Calculations on the (110) surface of Y2Sb (space group Pnma) (7.6 Å film) with AM05 yield a WF of 2.6 eV.